Computed values

La on C's site in 4H-SiC (P63mc) (4H polytype, hexagonal (h) C site, charge -1, La relaxed off the site, no free-carrier scattering, 1e20 defects/cm³) was studied in PBEsol (partly with r2SCAN force constants) + T-matrix and Boltzmann transport (remark: the same calculation in r2SCAN missed its lab check on dopants that give free carriers; from a small supercell, whose images affect the defect strongly), where its average phonon-defect scattering rate at 2 THz due to the mass difference only equals 2.4 ns⁻¹, its average phonon-defect scattering rate at 3 THz due to the mass difference only equals 23 ns⁻¹, its average phonon-defect scattering rate at 4 THz due to the mass difference only equals 260 ns⁻¹, its average phonon-defect scattering rate at 6 THz due to the mass difference only equals 160 ns⁻¹, its average phonon-defect scattering rate at 8 THz due to the mass difference only equals 67 ns⁻¹ and its average phonon-defect scattering rate at 12 THz due to the mass difference only equals 85 ns⁻¹. A Zn$_\text{Al}$ center in AlN (1×10²⁰ cm⁻³ of defects in the -1 charge state, neglecting phonon-carrier scattering) was studied in PBEsol (partly with r2SCAN force constants) + T-matrix and Boltzmann transport (remark: the same calculation in r2SCAN missed its lab check on dopants that give free carriers), where its average phonon-defect scattering rate at 2 THz due to the mass difference only equals 0.32 ns⁻¹, its average phonon-defect scattering rate at 3 THz due to the mass difference only equals 2.1 ns⁻¹, its average phonon-defect scattering rate at 4 THz due to the mass difference only equals 10 ns⁻¹, its average phonon-defect scattering rate at 6 THz due to the mass difference only equals 120 ns⁻¹, its average phonon-defect scattering rate at 8 THz due to the mass difference only equals 56 ns⁻¹ and its average phonon-defect scattering rate at 12 THz due to the mass difference only equals 45 ns⁻¹. An In$_\text{Si}$ center in zinc-blende GeSi (ordered structure, -1 charge state, defect concentration 1×10²⁰ cm⁻³, electron-phonon scattering neglected) was studied in PBEsol (partly with r2SCAN force constants) + T-matrix and Boltzmann transport (remark: the same calculation in r2SCAN missed its lab check on dopants that give free carriers; the real, disordered material conducts heat much less well), where its average phonon-defect scattering rate at 0.5 THz due to the mass difference only equals 0.018 ns⁻¹, its average phonon-defect scattering rate at 1 THz due to the mass difference only equals 0.37 ns⁻¹, its average phonon-defect scattering rate at 1.5 THz due to the mass difference only equals 3.2 ns⁻¹, its average phonon-defect scattering rate at 2 THz due to the mass difference only equals 40 ns⁻¹, its average phonon-defect scattering rate at 3 THz due to the mass difference only equals 28 ns⁻¹ and its average phonon-defect scattering rate at 4 THz due to the mass difference only equals 22 ns⁻¹. As on O's site in beta-Ga2O3 (C2/m) (threefold (two tetrahedral Ga neighbors) O site, charge -1, As relaxed off the site, no free-carrier scattering, 1e20 defects/cm³) was studied in PBEsol (partly with r2SCAN force constants) + T-matrix and Boltzmann transport (remark: the same calculation in r2SCAN missed its lab check on dopants that give free carriers; the longest shear waves are probably too slow), where its average phonon-defect scattering rate at 1 THz due to the mass difference only equals 0.066 ns⁻¹.